Simulation summary

- Ag2BiSbTe4 [P2/m, No. 10]: r2SCAN+rVV10 occupied Sb 5s band center relative to the Fermi level -9.05 eV, 5p orbital population per Sb atom (occupied states) 2.7, 5s orbital population per Te atom (occupied states) 1.9, occupied Te 5s band center relative to the Fermi level -11.37 eV, 5p orbital population per Te atom (occupied states) 4.5, occupied Te 5p band center relative to the Fermi level -2.97 eV
- SnPTe3 [Pc]: r2SCAN+rVV10 5s orbital population per Te atom (occupied states) 1.9, barycentre of the filled part of the Te 5s band referenced to the valence band edge E_v -10.77 eV, 5p orbital population per Te atom (occupied states) 4.2, barycentre of the filled part of the Te 5p band referenced to the valence band edge E_v -2.42 eV
- ScRhZn [Cmcm, No. 63]: DFT-r2SCAN spectral reflectance R(λ) at 450 nm 42 %, spectral reflectance R(λ) at 550 nm 48 %, spectral reflectance R(λ) at 633 nm 52 %, spectral reflectance R(λ) at 650 nm 52 %
- Na2LiMnF6 [P21/c, No. 14]: r2SCAN+U effective valence band density of states (300 K) 2.6e+20 cm⁻³, ΔE to next VB (same spin) 0.00 eV, energy distance to the opposite-spin VBM 2.43 eV
- TlBiTeSe [R3m, No. 160]: r2SCAN+rVV10 d_NN(Bi–Se) 3.01 Å, d_NN(Bi–Te) 3.11 Å, d_NN(Tl–Se) 3.18 Å
- K3Mn2I2Cl5 [I4/mmm, No. 139]: r2SCAN+U+rVV10 electron effective mass for density of states calculations 4.7 m₀, conduction band effective density of states N_c at room temperature 2.5e+20 cm⁻³, separation between the lowest conduction band and the next one of the same spin 0.00 eV, effective mass (holes) 3.4 m₀, hole DOS effective mass 4.5 m₀, effective valence band density of states (300 K) 2.4e+20 cm⁻³
- C15H11Br2MnN3 [C2/c, No. 15]: r2SCAN+rVV10 mean atoms-in-molecules (AIM) basin volume for Mn 12.6 Å³, mean atoms-in-molecules (AIM) basin volume for C 10.0 Å³, mean atoms-in-molecules (AIM) basin volume for N 13.5 Å³, mean atoms-in-molecules (AIM) basin volume for H 6.1 Å³, mean atoms-in-molecules (AIM) basin volume for Br 42.6 Å³
- Fe2PdPt3 [Fddd, No. 70]: r2SCAN with spin–orbit coupling magnetocrystalline anisotropy constant 4.39 MJ/m³, magnetic anisotropy ΔE 1.2 meV per magnetic atom, μ₀H_a 10 T, magnetic hardness parameter √(K/(μ₀M_s²)) 2.21, upper limit of the energy product 225 kJ/m³, spin part of the magnetisation 1.06 T
- C14H18ClNO3 [P-1, No. 2]: r2SCAN+rVV10 effective mass of electrons at an angle of 4° to the crystallographic b axis 6.5 m₀, effective electron mass at 8° to the c direction 9.8 m₀
- Fr3IBr2 [P-3m1, No. 164]: r2SCAN+rVV10 shifted to the HSE06 gap ordinary index n_o at 589 nm (E ⊥ c) 1.71, refractive index along the c axis at 589 nm 1.72
- ordered Ba0.75Ca0.25Mg2 [R3m, No. 160]: DFT-r2SCAN spectral reflectance R(λ) at 450 nm 56 %, spectral reflectance R(λ) at 550 nm 63 %, spectral reflectance R(λ) at 633 nm 75 %, spectral reflectance R(λ) at 650 nm 75 %
- SrZnTeO5 [C2/c, No. 15]: r2SCAN shifted to the HSE06 gap long-wavelength index of refraction 1.85, ε_∞ 3.41, n(589 nm) 1.88, zero-frequency electronic birefringence Δn(0) 0.042, optical birefringence at 589 nm 0.043, Abbe number 33